| Compound | Space group | Functional | Computed bandgap [eV] |
|---|---|---|---|
| Hf1 O6 Sn2 | P-31m | TASK | 4.70 |